compound  space group  method  remark  energy of mixing from Ba2Ga3Si and Ba2In3Si in the P-6m2 structure [meV/atom]
orthorhombic Ba$_4$Ga$_3$In$_3$Si$_2$  Imm2  vdW-DF2  doubtful: the cell and its end members may not have kept one structure  -4.932